DFT-LDA predicts that cubic Al1 Cu1 Ni1 Ti1 (F-43m) ((001) biaxial strain, ε<sub>∥</sub> = +1%, ε<sub>⊥</sub> = 0) has a DOS near E<sub>F</sub> (about ±0.2 eV) of 0.530 states/eV per atom and an average v<sub>F</sub> of 3.111 10⁵ m/s.
GGA-PBEsol predicts that Au4Si (Im-3m) has a DOS near E<sub>F</sub> (about ±0.2 eV) of 0.297 states/eV per atom.
rSCAN predicts that cubic Ga1 Hf1 Ir1 Ru1 (F-43m) (at the lattice parameters of TiRuIrGa) has a DOS near E<sub>F</sub> (about ±0.2 eV) of 0.061 states/eV per atom.
GGA-PBEsol predicts that monoclinic Ag1 Ge1 P3 Si1 (Cm) has a DOS near E<sub>F</sub> (about ±0.2 eV) of 0.100 states/eV per atom, a G<sub>VRH</sub> of 36.09 GPa, a modulus of elasticity (Hill average) of 95.01 GPa, a Hill-averaged Poisson ratio of 0.317, a longitudinal sound speed in the polycrystalline material of 5.654 km/s and a polycrystalline transverse sound velocity of 2.929 km/s.